When Pb substituting for In in InGa3Al2N6 [P-4m2] (1 in 4) is calculated with PW91 (remark: doubtful), the net spin moment of the cell is 0.103 μB and the largest spin moment on one atom is 0.011 μB.
We ran rSCAN on a Se-for-As substitution (next to 6 Ba and 3 Na) in Ba2LiNaAs2 [P-62m] (1 in 12) (remark: doubtful: the moment doesn't fit the electron count, so bands are partly filled on this k-mesh) and found that its net spin moment of the cell is 0.776 μB and its largest spin moment on one atom is 0.024 μB.
When a C-for-N substitution in indium mononitride (12.5% C) is calculated with DFT (LDA) (remark: doubtful), the net spin moment of the cell is 0.175 μB and the largest spin moment on one atom is 0.080 μB.
We ran WC on a Sb-for-Ge substitution (site 1 of 2) in germanium(IV) selenide [Fdd2] (8.33% Sb) and found that its net spin moment of the cell is 1 μB and its largest spin moment on one atom is 0.287 μB.
We ran AM05 on Au substituting for Mg (site 3 of 3) in Mg2ZnO3 [P-6m2] (1 in 16) and found that its net spin moment of the cell is 1 μB and its largest spin moment on one atom is 0.428 μB.
When a Ru-for-Ga substitution in gallium monophosphide [P3m1] (1 in 18) is calculated with DFT-PBE (remark: doubtful), the net spin moment of the cell is 0.250 μB and the largest spin moment on one atom is 0.084 μB.
When a neutral Si vacancy defect in dimagnesium silicate [Pbam] (28-atom cell) is calculated with DFT-PBEsol (remark: doubtful: the moment doesn't fit the electron count, so bands are partly filled on this k-mesh), the net spin moment of the cell is 1.832 μB and the largest spin moment on one atom is 0.385 μB.
When a neutral Sc vacancy defect in AlIn2ScN4 [C2/m] (32-atom cell) is calculated with DFT-PBE (remark: doubtful: the moment doesn't fit the electron count, so bands are partly filled on this k-mesh), the net spin moment of the cell is 2.22 μB and the largest spin moment on one atom is 0.209 μB.
When B substituting for Si (site 2 of 2) in GeSi2N4 [Cc] (1 in 8) is calculated with DFT-PBEsol (remark: doubtful), the net spin moment of the cell is 1.001 μB.
When Au substituting for Mg in MgO [Fm-3m] (3.7% Au) is calculated with DFT-r2SCAN, the net spin moment of the cell is 1 μB and the largest spin moment on one atom is 0.496 μB.
When a neutral N vacancy (site 2 of 8) in Si5GeN8 [Pm] (28-atom cell) is calculated with DFT-r2SCAN, the net spin moment of the cell is 1 μB and the largest spin moment on one atom is 0.227 μB.
When an O-for-P substitution (next to 1 B) in Al3B2P2As3 [R3m] (1 in 6) is calculated with DFT (LDA) (remark: doubtful), the net spin moment of the cell is 0.002 μB and the largest spin moment on one atom is 0.000 μB.
When a S-for-Cl substitution in antiperovskite Na3OCl (1 in 8) is calculated with DFT-PBEsol, the net spin moment of the cell is 1 μB and the largest spin moment on one atom is 0.191 μB.
When a Mg-for-Tl substitution in tetragonal thallium indium selenide [I4/mcm] (25% Mg) is calculated with LAK, the net spin moment of the cell is 1 μB and the largest spin moment on one atom is 0.099 μB.
When a neutral Mg vacancy defect (site 2 of 2) in Zn2Mg3O5 [R-3m] (40-atom cell) is calculated with DFT-r2SCAN, the net spin moment of the cell is 2 μB and the largest spin moment on one atom is 0.269 μB.
We ran DFT-PBE on a Sb-for-Si substitution (site 1 of 3) in 6H-carborundum (16.7% Sb) and found that its net spin moment of the cell is 1 μB and its largest spin moment on one atom is 0.365 μB.
When S substituting for P in CdPSe3 [R-3] (25% S) is calculated with DFT (LDA) (remark: doubtful), the net spin moment of the cell is 0.211 μB and the largest spin moment on one atom is 0.024 μB.
We ran HSEsol on a Hg-for-Ag substitution (next to 3 Br and 3 Cl) in Ag3ClBr2 [P-3m1] (1 in 12) (remark: doubtful) and found that its net spin moment of the cell is 0.500 μB and its largest spin moment on one atom is 0.207 μB.
When a neutral Zr vacancy defect in hafnium zirconate [P-4m2] (48-atom cell) is calculated with vdW-DF-C09, the net spin moment of the cell is 4 μB and the largest spin moment on one atom is 0.665 μB.
When C substituting for N in wurtzite AlN [P63mc] (1 in 18) is calculated with HSE06@PBE (remark: doubtful), the net spin moment of the cell is 1 μB.
When a neutral Mn-on-Se antisite in MnSe [R-3m] (28-atom cell) is calculated with PBE+U, the net spin moment of the cell is 3 μB and the largest spin moment on one atom is 4.523 μB.
We ran DFT-r2SCAN on a neutral Al vacancy (site 2 of 2) in ScInAl2N4 [P3m1] (32-atom cell) and found that its net spin moment of the cell is 3 μB and its largest spin moment on one atom is 0.561 μB.
When a N-for-O substitution (site 1 of 3) in Sc2MgGeO6 [P21/c] (1 in 24) is calculated with DFT-r2SCAN, the net spin moment of the cell is 1 μB and the largest spin moment on one atom is 0.609 μB.
When a neutral Mg vacancy defect in ZnMgO2 [R-3m] (28-atom cell) is calculated with DFT-PBEsol (remark: doubtful: the moment doesn't fit the electron count, so bands are partly filled on this k-mesh), the net spin moment of the cell is 1.694 μB and the largest spin moment on one atom is 0.135 μB.
We ran revTPSS on Te substituting for Sb in CsHgSb [P63/mmc] (1 in 8) (remark: doubtful) and found that its net spin moment of the cell is 0.436 μB and its largest spin moment on one atom is 0.056 μB.
We ran DFT (LDA) on Sb substituting for Sn in ZrSnS3Se [P3m1] (1 in 4) (remark: doubtful) and found that its net spin moment of the cell is 0.000 μB and its largest spin moment on one atom is 0.000 μB.
We ran DFT (LDA) on a Hf-for-In substitution in Al3In2P4As [Cm] (1 in 6) (remark: doubtful: the moment doesn't fit the electron count, so bands are partly filled on this k-mesh) and found that its net spin moment of the cell is 0.594 μB and its largest spin moment on one atom is 0.273 μB.
When a neutral Zn vacancy in MgZnSe2 [R3m] (28-atom cell) is calculated with DFT-PBEsol (remark: doubtful: the moment doesn't fit the electron count, so bands are partly filled on this k-mesh), the net spin moment of the cell is 1.821 μB and the largest spin moment on one atom is 0.185 μB.
We ran DFT-PBEsol on a W-for-Ta substitution in ferroelectric lithium metatantalate (1 in 8) (remark: doubtful) and found that its net spin moment of the cell is 0.333 μB and its largest spin moment on one atom is 0.186 μB.
We ran optB86b-vdW on a neutral B vacancy defect in BNbO4 [I41/amd] (36-atom cell) (remark: doubtful: the moment doesn't fit the electron count, so bands are partly filled on this k-mesh) and found that its net spin moment of the cell is 2.852 μB and its largest spin moment on one atom is 0.462 μB.
We ran TPSS on a Br-for-S substitution in orthorhombic ferrous disulfide (under +2% of biaxial strain in the (001) plane, 1 in 16) and found that its net spin moment of the cell is 1.002 μB and its largest spin moment on one atom is 0.243 μB.
We ran DFT-PBE on a neutral In vacancy defect (site 2 of 3) in GaIn3O6 [R3] (40-atom cell) and found that its net spin moment of the cell is 2.998 μB and its largest spin moment on one atom is 0.416 μB.